Calculations on N diffusion toward the bulk at the Ir(100) surface (1.7 N atoms/nm², from the lowest-energy site within 2.15 Å below the surface to the lowest-energy site at a depth of 2.15–4.3 Å) with r²SCAN+rVV10 on rescaled rev-vdW-DF2 geometries (remark: not checked against measurements; the real surface reconstructs, unlike this one; the saddle leads to a state with a displaced host atom; not the effective barrier, as the route passes a lower minimum that would trap the atom) yield an energy of the saddle point relative to the starting site (without zero-point energy) of 2.48 eV.

Calculations on outward migration of oxygen at the Si-terminated (112) face of tetragonal MoSi2 (least strongly bound atom of the O adlayer (4.8 nm⁻², 4 per cell), from its lowest-energy site within 2.15 Å below the surface to its lowest-energy adsorption site, other adatoms remaining on the surface) with r²SCAN+rVV10 on rescaled rev-vdW-DF2 geometries (remark: not checked against measurements; a lower route may have been missed; not the effective barrier, as the route passes a lower minimum that would trap the atom) yield an energy of the saddle point relative to the starting site (without zero-point energy) of 0.40 eV.

With rev-vdW-DF2, we obtain for outward diffusion of H at the Mo(110) surface (the most weakly bound atom of an adsorbed layer of 10.7 H atoms/nm² (6 per cell), with the others left on the surface, from its most stable site 2.15 to 4.3 Å deep to that up to 2.15 Å deep) (remark: not checked against measurements; not the effective barrier, as the route passes a lower minimum that would trap the atom) an energy of the saddle point relative to the starting site (without zero-point energy) of 0.32 eV.

Calculations on O migration toward the interior of CoSi2 at its Co/Si-terminated (110) facet (most weakly bound O adatom at a coverage of 9.9 atoms/nm² (8 per cell), the rest remaining adsorbed, from its most stable surface site to its most stable subsurface site within 2.15 Å of the surface) with r²SCAN+rVV10 on rescaled rev-vdW-DF2 geometries (remark: not checked against measurements; the saddle leads to a state with a displaced host atom; not the effective barrier, as the route passes a lower minimum that would trap the atom) yield an energy of the saddle point relative to the starting site (without zero-point energy) of 2.09 eV.

Calculations on inward diffusion of N at the ferromagnetic Ni(111) surface (the most weakly bound atom of an adsorbed layer of 4.2 N atoms/nm² (2 per cell), with the others left on the surface, from its most stable site up to 2.15 Å deep to that 2.15 to 4.3 Å deep) with r²SCAN+rVV10 on rescaled rev-vdW-DF2 geometries (remark: not checked against measurements; not the effective barrier, as the route passes a lower minimum that would trap the atom) yield an energy of the saddle point relative to the starting site (without zero-point energy) of 2.03 eV.

With r²SCAN+rVV10 on rescaled rev-vdW-DF2 geometries, we obtain for inward diffusion of O at the Si-terminated NbSi2(10-12) surface (1.0 O atoms/nm², from its most stable site up to 2.15 Å deep to that 2.15 to 4.3 Å deep) (remark: not checked against measurements; a lower route may have been missed; not the effective barrier, as the route passes a lower minimum that would trap the atom) an energy of the saddle point relative to the starting site (without zero-point energy) of 1.47 eV.

Calculations on inward diffusion of B at the Si-terminated (021) face of the C49 phase of TiSi2 (axes a < c < b, 1.2 B atoms/nm², from its most stable site up to 2.37 Å deep to that 2.37 to 4.73 Å deep) with RPBE on rescaled rev-vdW-DF2 geometries (remark: not checked against measurements; the real surface would probably be partly covered by its own adatoms; metastable, as a structure with a displaced host atom lies lower; the saddle leads to a state with a displaced host atom; not the effective barrier, as the route passes a lower minimum that would trap the atom) yield an energy of the saddle point relative to the starting site (without zero-point energy) of 0.97 eV.

With RPBE on rescaled rev-vdW-DF2 geometries, we obtain for outward O diffusion at the Al-terminated (110) surface of γ-TiAl (indices of the four-atom cell, the most weakly bound atom of an adsorbed layer of 4.4 O atoms/nm² (3 per cell), with the others left on the surface, from its most stable site 2.15 to 5 Å deep to that up to 2.15 Å deep) (remark: not checked against measurements; the shallow and deep sites lie at nearly one depth; not the effective barrier, as the route passes a lower minimum that would trap the atom) an energy of the saddle point relative to the starting site (without zero-point energy) of 0.83 eV.